According to ωB97M-V/C-PCM//B3LYP-D4, Si-Si bond cleavage in Si(SiH<sub>3</sub>)(OH)F-SiH<sub>3</sub> (a cluster model of silicon) by F⁻ in aqueous solution (explicit solvation by 3 further H2O, 1 mol dm⁻³ etchant, by an associative mechanism) (remark: this method missed its lab check) has a relative Gibbs energy of the pre-reactive complex (25 °C, separated reactants as zero) of 16.1 kJ/mol, a Gibbs free energy at 25 °C of adduct intermediate Int1 referenced to the infinitely separated reactants of -3.1 kJ/mol, a ΔG(separated reactants → TS2) for Si–Si bond cleavage at 25 °C of 35.1 kJ/mol, a Gibbs energy of the 2nd intermediate with respect to the infinitely separated reactants at 25 °C (bond ruptured, new group attached to the centre) of 24.2 kJ/mol, a Gibbs free energy of TS3 (2 H transfers) relative to the separated reactants at 25 °C of 34.3 kJ/mol and a free energy of the product complex with respect to the isolated reactants at 25 °C of -120.0 kJ/mol.
At the LC-ωPBE-D3(BJ)/SMD//B3LYP-D4 level, the aqueous Si(SiH<sub>3</sub>)<sub>2</sub>(OH)-SiH<sub>3</sub> + H2O reaction assisted by HF (Si–Si cleavage in a cluster model of silicon) (explicit solvation by 3 further H2O, 1 mol dm⁻³ etchant, by an associative mechanism) (remark: this method missed its lab check) shows a relative Gibbs energy of the pre-reactive complex (25 °C, separated reactants as zero) of 22.0 kJ/mol, a Gibbs free energy of the first transition state (Si-O bond formation and H transfer) relative to the separated reactants at 25 °C of 109.2 kJ/mol, a Gibbs energy of the addition intermediate at 25 °C measured from the isolated reactants of 105.3 kJ/mol, a Gibbs free energy change from the separate reactants to transition state 2 (Si–Si bond rupture with 2 H transfers) at 25 °C of 140.8 kJ/mol and a free energy of the product complex with respect to the isolated reactants at 25 °C of -47.0 kJ/mol.
According to LC-ωPBE-D3(BJ)/SMD//B3LYP-D4, the reaction in water in which HF, acting with H<sub>3</sub>PO<sub>4</sub>, cleaves the Si–O bond of a Si(OSiH<sub>3</sub>)<sub>2</sub>F-OSiH<sub>3</sub> cluster used to model SiO<sub>2</sub> (associative mechanism, 3 additional explicit waters, preformed etchant complex at 1 mol/L) (remark: this method missed its lab check) has a relative Gibbs energy of the pre-reactive complex (25 °C, separated reactants as zero) of 28.6 kJ/mol, a Gibbs free energy of the first transition state (Si-F bond formation and H transfer) relative to the separated reactants at 25 °C of 62.5 kJ/mol, a Gibbs free energy at 25 °C of adduct intermediate Int1 referenced to the infinitely separated reactants of 44.5 kJ/mol, a Gibbs free energy of the second intermediate (adduct) relative to the separated reactants at 25 °C of 48.9 kJ/mol, a Gibbs free energy of TS3 (Si-O bond cleavage) relative to the separated reactants at 25 °C of 55.8 kJ/mol and a free energy of the product complex with respect to the isolated reactants at 25 °C of 34.7 kJ/mol.
At the ωB97M-V/C-PCM//B3LYP-D4 level, the aqueous cleavage of the Ge-O bond of Ge(OH)2F-OSiH3 (a cluster model of SiGe's oxide) by HF with H3O⁺ (3 further explicit waters, etchant at 1 mol/L, its parts already together, associative path) (remark: this method missed its lab check) shows a relative Gibbs energy of the pre-reactive complex (25 °C, separated reactants as zero) of 44.4 kJ/mol, a Gibbs free energy at 25 °C of adduct intermediate Int1 referenced to the infinitely separated reactants of 31.5 kJ/mol, a Gibbs free energy of the second intermediate (adduct) relative to the separated reactants at 25 °C of -0.6 kJ/mol, a ΔG(TS3) vs. separated reactants (Ge–O formation, H transfer, 25 °C) of 33.4 kJ/mol, a Gibbs free energy of the third intermediate (adduct) relative to the separated reactants at 25 °C of -5.9 kJ/mol and a Gibbs free energy of the fourth transition state (2 H transfers) relative to the separated reactants at 25 °C of 6.6 kJ/mol.
At the PBE0-D3(BJ)/SMD//B3LYP-D4 level, the aqueous cleavage of the Si-O bond of Si(CH3)3-OSiH3 (a cluster model of a low-k organosilicate) by H2PO4⁻ (3 further explicit waters, etchant at 1 mol/L, direct path with no adduct) (remark: this method missed its lab check) shows a relative Gibbs energy of the pre-reactive complex (25 °C, separated reactants as zero) of 19.3 kJ/mol, a Gibbs energy of the transition state relative to the separated reactants (Si-O forms and Si-O breaks, 25 °C) of 119.5 kJ/mol and a free energy of the product complex with respect to the isolated reactants at 25 °C of 10.3 kJ/mol.
At the LC-ωPBE-D3(BJ)/SMD//B3LYP-D4 level, Si nitride Si-N scission by HF (Si(NH<sub>2</sub>)<sub>2</sub>F-NHSiH<sub>3</sub> cluster, aqueous phase) (explicit solvation by 4 further H2O, 1 mol dm⁻³ etchant, by an associative mechanism) (remark: this method missed its lab check) shows a relative Gibbs energy of the pre-reactive complex (25 °C, separated reactants as zero) of 13.5 kJ/mol, an activation free energy from the separated reactants to the first transition state (Si–F bond formation) at 25 °C of 20.4 kJ/mol, a Gibbs free energy at 25 °C of adduct intermediate Int1 referenced to the infinitely separated reactants of -42.9 kJ/mol, a ΔG of TS2 vs. separated reactants (Si–O formation, 25 °C) of 14.1 kJ/mol, a Gibbs free energy of the second intermediate (adduct) relative to the separated reactants at 25 °C of 6.2 kJ/mol and a Gibbs free energy of TS3 (2 H transfers) relative to the separated reactants at 25 °C of 4.7 kJ/mol.
At the LC-ωPBE-D3(BJ)/SMD//B3LYP-D4 level, the breaking of the In-O bond in a cluster model of In<sub>2</sub>O<sub>3</sub>, In(OH)F(H<sub>2</sub>O)-OIn(OH)<sub>2</sub>(H<sub>2</sub>O), on reaction with HF in the aqueous phase (3 additional explicit water molecules, 1 M etchant, pathway in which the metal first binds the incoming group) (remark: this method missed its lab check; includes the metal's uptake of water; the metal may hold too few waters; forms with a further bridge, which can be much lower, were left out) shows a relative Gibbs energy of the pre-reactive complex (25 °C, separated reactants as zero) of -60.2 kJ/mol, an activation free energy from the separated reactants to the first transition state (In–F bond formation) at 25 °C of -37.1 kJ/mol, a relative free energy of the pre-cleavage intermediate carrying a new non-aqua ligand on the metal (25 °C, sum of isolated reactants set to zero) of -88.7 kJ/mol, a G(TS2) − G(separated reactants) for the In–O bond-breaking step at 25 °C of -46.9 kJ/mol and a free energy of the product complex with respect to the isolated reactants at 25 °C of -54.2 kJ/mol.
At the DLPNO-CCSD(T)/CBS//B3LYP-D4 plus ωB97M-V/SMD solvation level, the wet-etch step in which HF in water breaks the Si-C bond of the SiC or SiCO model cluster Si(OH)<sub>3</sub>-CH<sub>2</sub>SiH<sub>3</sub> (1 further explicit water, etchant at 1 mol/L, dissociative path) (remark: this method missed its lab check) shows a relative Gibbs energy of the pre-reactive complex (25 °C, separated reactants as zero) of 24.4 kJ/mol, a Gibbs energy of the first transition state relative to the separated reactants (Si-C breaks and 2 H transfers, 25 °C) of 175.3 kJ/mol, a free energy of the bond-cleaved intermediate (no replacement group bound) with respect to the isolated reactants at 25 °C of 133.5 kJ/mol, a ΔG(TS2) vs. separated reactants (Si–F formation, 2 H transfers, 25 °C) of 159.2 kJ/mol and a free energy of the product complex with respect to the isolated reactants at 25 °C of -82.1 kJ/mol.
According to ωB97M-V/SMD//B3LYP-D4, Si-O bond breaking (silylated oxide or low-k film cluster: SiF<sub>3</sub>-OSi(CH<sub>3</sub>)<sub>3</sub>, etching species: HF<sub>2</sub>⁻, solvent: water) (explicit solvation by 3 further H2O, 1 mol dm⁻³ etchant, by an associative mechanism) (remark: this method missed its lab check) has a relative Gibbs energy of the pre-reactive complex (25 °C, separated reactants as zero) of 29.8 kJ/mol, a Gibbs free energy at 25 °C of adduct intermediate Int1 referenced to the infinitely separated reactants of -11.3 kJ/mol, a ΔG(TS2) vs. separated reactants (Si–F formation, 4 H transfers, 25 °C) of 14.5 kJ/mol, a Gibbs free energy of the second intermediate (adduct) relative to the separated reactants at 25 °C of -33.5 kJ/mol, a Gibbs free energy of TS3 (Si-O bond cleavage) relative to the separated reactants at 25 °C of -6.9 kJ/mol and a free energy of the product complex with respect to the isolated reactants at 25 °C of -29.5 kJ/mol.
At the r2SCAN-D4/SMD//B3LYP-D4 level, Si(NH<sub>2</sub>)<sub>3</sub>–N(CH<sub>3</sub>)SiH<sub>3</sub> + H2O (aqueous Si–N cleavage assisted by H<sub>3</sub>PO<sub>4</sub>, SiCN cluster model) (explicit solvation by 3 further H2O, 1 mol dm⁻³ etchant, by an associative mechanism) (remark: this method missed its lab check) shows a relative Gibbs energy of the pre-reactive complex (25 °C, separated reactants as zero) of -30.7 kJ/mol, a Gibbs free energy at 25 °C of adduct intermediate Int1 referenced to the infinitely separated reactants of -37.9 kJ/mol, a G<sub>rel</sub> of the 2nd TS (2 H transfers, T = 25 °C, zero at isolated reactants) of -34.3 kJ/mol, a Gibbs free energy of the second intermediate (adduct) relative to the separated reactants at 25 °C of -75.6 kJ/mol, a Gibbs free energy of TS3 (2 H transfers) relative to the separated reactants at 25 °C of -47.2 kJ/mol and a Gibbs free energy of the third intermediate (adduct) relative to the separated reactants at 25 °C of -47.0 kJ/mol.
At the PBE0-D3(BJ)/SMD//B3LYP-D4 level, the reaction of the F⁻ anion with the silicon nitride model compound Si(OH)<sub>3</sub>-NHSiF<sub>3</sub> to break the Si–N bond under aqueous conditions (explicit solvation by 3 further H2O, 1 mol dm⁻³ etchant, by an associative mechanism) (remark: this method missed its lab check) shows a relative Gibbs energy of the pre-reactive complex (25 °C, separated reactants as zero) of 2.0 kJ/mol, an activation free energy from the separated reactants to the first transition state (Si–F bond formation) at 25 °C of 70.0 kJ/mol, a Gibbs energy of the addition intermediate at 25 °C measured from the isolated reactants of 15.5 kJ/mol, a G(TS2) − G(separated reactants) for the Si–N bond-breaking step at 25 °C of 69.7 kJ/mol and a free energy of the product complex with respect to the isolated reactants at 25 °C of 0.3 kJ/mol.
At the ωB97M-V/SMD//B3LYP-D4 level, the aqueous cleavage of the Ga-O bond of Ga(OH)2(H2O)-OSi(OH)3 (a cluster model of a silicate of Ga) by HF with H3O⁺ (3 further explicit waters, etchant at 1 mol/L, its parts already together, a path on which the metal first binds the new group) (remark: this method missed its lab check; includes the metal's uptake of water; the metal may hold too few waters; forms with a further bridge, which can be much lower, were left out) shows a relative Gibbs energy of the pre-reactive complex (25 °C, separated reactants as zero) of -25.2 kJ/mol, a Gibbs free energy of the first transition state (Ga-F bond formation and H transfer) relative to the separated reactants at 25 °C of -9.6 kJ/mol, a Gibbs energy change at 25 °C from the separated reactants to the first intermediate (bond uncleaved, metal bearing a new group other than water) of -61.0 kJ/mol, a TS2 free energy referenced to the free reactants (H-transfer step, T = 25 °C) of -21.3 kJ/mol, a free energy of intermediate 2, with the bond unbroken and a new non-aqua ligand on the metal centre, relative to the isolated reactants at 25 °C of -31.5 kJ/mol and a Gibbs free energy of TS3 (Ga-O bond cleavage) relative to the separated reactants at 25 °C of -22.4 kJ/mol.